DFT results

Within r2SCAN meta-GGA, AgMg3(CO3)4 (space group No. 5) is found to have a magnetic moment of 0.00 μB/atom.

SrLa2Mn3O9 (space group No. 164) was studied in r2SCAN+U, where its magnetic moment equals 0.73 μB/atom.